Crystal & System & Theory & Remark & Result \\
\hline
antipolar orthorhombic (Pbca) ZrO2 with Ti on 6.25% of the cation sites & clamped to the polar phase's (001) plane at 0% biaxial strain, in its own lowest orientation, one quasi-random Zr30Ti2O64 cell & r2SCAN+rVV10 & - & volume/cation 33.24 Å³; (σxx + σyy)/2 with z along the plane normal, tensile positive -0.2 GPa \\
polar orthorhombic (Pca21) ZrO2 with Al on 6.25% of the cation sites and compensating vacancies on 1.56% of the O sites & (111) film at +1% biaxial strain, one quasi-random Zr30Al2O63 cell & r2SCAN+rVV10 & - & volume/cation 33.90 Å³; average anion off-centering along the polar direction, relative to the fluorite sites 0.219 Å; (σxx + σyy)/2 with z along the plane normal, tensile positive 2.4 GPa \\
wurtzite ZnO with 4.17% Li and 4.17% In on the cation sublattice & no applied stress, one SQS realization with cell contents Zn₄₄Li₂In₂O₄₈ & r2SCAN+rVV10 & - & volume/cation 23.57 Å³; lattice constant ratio (c/a) 1.605; ū (cell-averaged internal parameter) 0.3807 \\
wurtzite-type Zn₀.₆₇Mg₀.₃₃O containing Ce at 4.17% of cation sites and charge-balancing cation vacancies at 4.17% of cation sites & no applied stress, one SQS realization with cell contents Zn₂₈Mg₁₆Ce₂O₄₈ & r2SCAN+rVV10 & - & volume/cation 23.67 Å³; lattice constant ratio (c/a) 1.537; ū (cell-averaged internal parameter) 0.4046 \\
Zn-Nb co-doped h-BN-like GaN (33.3% Zn, 16.7% Nb of cation sites), constrained to be planar & no applied stress, one SQS realization with cell contents Ga₂₄Zn₁₆Nb₈N₄₈ & r2SCAN+rVV10 & - & volume/cation 23.15 Å³; lattice constant ratio (c/a) 1.389 \\
polar orthorhombic (Pca21) HfO₂ with Ba on 3.12% of the cation sites and compensating vacancies on 1.56% of the O sites & film orientation (001), biaxial strain +2%, one Hf₃₁BaO₆₃ SQS, switching path: uniform, via tetragonal & r2SCAN+rVV10 & the tetragonal structure is no minimum here, so the path may pass by others & V/N_cation at the transition state 34.58 Å³; calculated band gap (at the transition state) 4.64 eV \\
polar orthorhombic (Pca21) Hf0.5Zr0.5O2 with Y on 12.5% of the cation sites and compensating vacancies on 3.12% of the O sites & stress-free, one quasi-random Hf14Zr14Y4O62 cell & r2SCAN+rVV10 & - & volume/cation 34.20 Å³; average anion off-centering along the polar direction, relative to the fluorite sites 0.234 Å \\
In-substituted wurtzite AlN (8.33% cation-site substitution) & (0001) thin film under +2% biaxial strain, one quasirandom Al₄₄In₄N₄₈ supercell & r2SCAN+rVV10 & - & volume/cation 22.08 Å³; lattice constant ratio (c/a) 1.554; ū (cell-averaged internal parameter) 0.3869; (σxx + σyy)/2 with z along the plane normal, tensile positive 8.5 GPa \\
wurtzite-structure Al₀.₈₃Sc₀.₁₇N with 6.25% anion-site occupancy by oxygen and 2.08% charge-compensating metal-site vacancies & no applied stress, one SQS realization with cell contents Al₃₉Sc₈N₄₅O₃ & r2SCAN+rVV10 & - & volume/cation 21.82 Å³; lattice constant ratio (c/a) 1.564; ū (cell-averaged internal parameter) 0.3888 \\
Dy-substituted wurtzite GaN (33.3% cation-site substitution) & zero stress, single Ga₃₂Dy₁₆N₄₈ SQS, lowest-energy unconstrained switching path found, 48 f.u. reversed & r2SCAN+rVV10 & 4f levels left out & V/N_cation at the transition state 27.08 Å³; transition-state c/a ratio 1.608; calculated band gap (at the transition state) 1.84 eV \\
antipolar Pbca phase of HfO₂ with 12.5% of the cations replaced by Al, another 6.25% by Ti and 3.12% of the O atoms removed for charge compensation & no applied stress, one SQS realization with cell contents Hf₂₆Al₄Ti₂O₆₂ & r2SCAN+rVV10 & - & volume/cation 31.83 Å³ \\
charge-compensated Y-doped tetragonal Hf₀.₅Zr₀.₅O₂ (P42/nmc) with Y on 6.25% of cation sites and vacancies on 1.56% of O sites & in-plane lattice fixed to the polar phase's (111) plane at +1% biaxial strain, most stable orientation of this phase, one Hf₁₅Zr₁₅Y₂O₆₃ special quasirandom structure & r2SCAN+rVV10 & the tetragonal cell is distorted, and is tetragonal only on average & volume/cation 33.79 Å³; (σxx + σyy)/2 with z along the plane normal, tensile positive 0.9 GPa \\
Zn/Hf co-doped rocksalt AlN with 8.33% Zn and 8.33% Hf on the cation sites & no applied stress, one SQS realization with cell contents Al₄₀Zn₄Hf₄N₄₈ & r2SCAN+rVV10 & - & volume/cation 17.49 Å³ \\
polar orthorhombic (Pca21) Hf₀.₅Zr₀.₅O₂ with Al on 6.25% of the cation sites and compensating vacancies on 1.56% of the O sites & film orientation (111), biaxial strain 0%, one Hf₁₅Zr₁₅Al₂O₆₃ SQS, switching path: uniform, via tetragonal & r2SCAN+rVV10 & the tetragonal structure is distorted & V/N_cation at the transition state 33.61 Å³; calculated band gap (at the transition state) 4.06 eV \\
polar orthorhombic (Pca21) ZrO2 with Ba on 3.12% of the cation sites and compensating vacancies on 1.56% of the O sites & (001) film at +2% biaxial strain, one quasi-random Zr31BaO63 cell & r2SCAN+rVV10 & - & volume/cation 35.20 Å³; average anion off-centering along the polar direction, relative to the fluorite sites 0.261 Å; (σxx + σyy)/2 with z along the plane normal, tensile positive 7.4 GPa \\
orthorhombic Pca2_1 HfO₂:Zr with Zr on 75% of cation sites and the dopants put into adjacent cation planes in turn, the planes normal to the polar phase's c axis & uniform switching with interconversion of polar and spacer layers, Zr₂₄Hf₈O₆₄ supercell, no external stress & r2SCAN+rVV10 & another path to the same state is lower & V/N_cation at the transition state 36.10 Å³; calculated band gap (at the transition state) 5.11 eV \\
polar orthorhombic (Pca21) ZrO₂ with Zn on 3.12% of the cation sites and compensating vacancies on 1.56% of the O sites & zero stress, single Zr₃₁ZnO₆₃ SQS, homogeneous polarization switching via the tetragonal phase & r2SCAN+rVV10 & - & V/N_cation at the transition state 33.92 Å³; calculated band gap (at the transition state) 4.18 eV \\
ZrO₂ in the polar orthorhombic phase (space group Pca2_1, No. 29) with uncompensated V_O on 1.56% of O sites & Zr₃₂O₆₃ periodic cell, no epitaxial constraint, relaxed lattice & r2SCAN+rVV10 & - & volume/cation 33.84 Å³; average anion off-centering along the polar direction, relative to the fluorite sites 0.298 Å \\
polar orthorhombic (Pca21) HfO₂ with Sr on 3.12% of the cation sites and compensating vacancies on 1.56% of the O sites & in-plane lattice fixed to the polar phase's (111) plane at +3% biaxial strain, most stable orientation of this phase, one Hf₃₁SrO₆₃ special quasirandom structure & r2SCAN+rVV10 & - & volume/cation 34.50 Å³; (σxx + σyy)/2 with z along the plane normal, tensile positive 8.7 GPa \\
polar orthorhombic (Pca21) ZrO₂ with Mn on 9.38% of the cation sites and compensating vacancies on 4.69% of the O sites & no applied stress, one SQS realization with cell contents Zr₂₉Mn₃O₆₁ & r2SCAN+rVV10 & a more distorted form of the stress-free polar phase is lower & volume/cation 33.79 Å³; average anion off-centering along the polar direction, relative to the fluorite sites 0.229 Å; total spin magnetic moment per cell, from a ferromagnetic starting configuration 15 Bohr magnetons \\
Pca2₁ Hf₀.₇₅Zr₀.₂₅O₂ & zero stress, single Hf₂₄Zr₈O₆₄ SQS, lowest-energy unconstrained switching path found, 32 f.u. reversed & r2SCAN+rVV10 & - & V/N_cation at the transition state 33.02 Å³; calculated band gap (at the transition state) 4.76 eV \\
La-substituted wurtzite Al₀.₇₅Sc₀.₂₅N (8.33% cation-site substitution) & (0001) thin film under -1% biaxial strain, one quasirandom Al₃₂Sc₁₂La₄N₄₈ supercell & r2SCAN+rVV10 & - & volume/cation 23.65 Å³; lattice constant ratio (c/a) 1.578; ū (cell-averaged internal parameter) 0.3887; (σxx + σyy)/2 with z along the plane normal, tensile positive -3.0 GPa \\
polar orthorhombic (Pca21) HfO₂ with In on 6.25% of the cation sites and compensating vacancies on 1.56% of the O sites & no applied stress, one SQS realization with cell contents Hf₃₀In₂O₆₃ & r2SCAN+rVV10 & - & volume/cation 33.29 Å³; average anion off-centering along the polar direction, relative to the fluorite sites 0.268 Å \\
polar orthorhombic (Pca21) Hf₀.₅Zr₀.₅O₂ with La on 12.5% of the cation sites and compensating vacancies on 3.12% of the O sites & (111) thin film under 0% biaxial strain, one quasirandom Hf₁₄Zr₁₄La₄O₆₂ supercell & r2SCAN+rVV10 & - & volume/cation 34.94 Å³; average anion off-centering along the polar direction, relative to the fluorite sites 0.220 Å; (σxx + σyy)/2 with z along the plane normal, tensile positive 0.7 GPa \\